{"formula": "MgSr2Al7", "sg": "P-4m2", "xc": "r2SCAN+D3(BJ)-ATM", "remark": "doubtful", "electronic DOS in a window of about ±0.2 eV centered on the Fermi energy [states/eV per atom]": 0.233}
{"formula": "HfNiCuSi2", "sg": "I-4m2", "xc": "HSE06", "wavenumber of the lowest-lying optical phonon at the Brillouin zone centre (negative if imaginary) [cm^-1]": 135.3}
{"formula": "AuCu4Zr", "sg": "F-43m, #216", "case": "+1.6% biaxial strain in the (111) plane", "xc": "PET-MAD-S 1.6 (machine-learned potential)", "remark": "without LO-TO splitting", "highest optical phonon frequency at Γ [cm^-1]": 325}
{"formula": "IrMo2Nb", "sg": "P42/mmc, #131", "xc": "r2SCAN+SOC", "formation energy [eV per atom]": -0.22}
{"formula": "CsRb2P", "sg": "Fm-3m", "xc": "HSE12s", "average volume per atom [Å3/atom]": 37.3}
{"formula": "CdSe4TeZn4", "sg": "Imm2, #44", "xc": "PBEsol", "formation energy [eV per atom]": -0.58}
{"formula": "Al3GaPt4", "sg": "P4/mmm, #123", "xc": "PBEsol", "remark": "without LO-TO splitting", "highest optical phonon frequency at Γ [cm^-1]": 328}
{"formula": "CaF6Ni", "sg": "R-3, #148", "xc": "PBEsol", "wavenumber of the lowest-lying optical phonon at the Brillouin zone centre (negative if imaginary) [cm^-1]": 108.0, "mean high-frequency relative permittivity": 2.943, "zero-frequency electronic refractive index (directional average)": 1.716, "birefringence n∥ − n⊥ relative to the optic axis": 0.052}
{"formula": "Na4Zn", "sg": "I4/mmm, #139", "xc": "PBEsol", "Hill-averaged shear modulus GH [GPa]": 3.63, "E_Hill [GPa]": 9.73, "elastic constant C11 [GPa]": 12.27, "elastic constant C12 [GPa]": 9.02, "elastic constant C13 [GPa]": 9.44, "elastic constant C33 [GPa]": 12.22}
{"formula": "OPb2SnSr", "sg": "P4/mmm, #123", "case": "on the lattice of Ba2SrSnO", "xc": "vdW-DF-cx", "wavenumber of the lowest-lying optical phonon at the Brillouin zone centre (negative if imaginary) [cm^-1]": -136.0}
{"formula": "Lu3MgO", "sg": "Pm-3m, #221", "xc": "PBEsol", "formation energy [eV per atom]": -1.17}
{"formula": "MoPt2-type Pt2W", "case": "-0.75% uniaxial strain along [100]", "xc": "r2SCAN+SOC", "average volume per atom [Å3/atom]": 15.1}
{"formula": "Al2Ge3Hf4Si", "sg": "Cm, #8", "xc": "PBEsol", "average volume per atom [Å3/atom]": 17.1}
{"formula": "Al3InSb4", "sg": "P3m1, #156", "case": "+2% biaxial strain in the (11-20) plane", "xc": "PBEsol", "strain energy [meV/atom]": 7.625, "mean in-plane stress σ∥ (positive = tensile) [GPa]": 1.979}
{"formula": "Mn3Nb2Si", "sg": "R-3m, #166", "xc": "BLYP", "electronic DOS in a window of about ±0.2 eV centered on the Fermi energy [states/eV per atom]": 0.991, "near-EF spin polarization [%]": 54.05, "maximum local spin moment [μB]": 1.206}
{"formula": "AgInMn2Te4", "sg": "I-42m, #121", "case": "+1.5% biaxial strain in the (001) plane", "xc": "PBEsol", "net magnetic moment μ [μB/atom]": 0.00}